{"formula": "NiSi (MnP-type), (110) twin boundary, P on Si site", "case": "substituting for Si 1.0 Å from the boundary plane, one solute atom per 0.68 nm²", "xc": "DFT (r2SCAN)", "remark": "not checked against measurements", "E_seg vs. substitutional solute in bulk NiSi (E_seg < 0: segregation favored) [eV]": -0.09}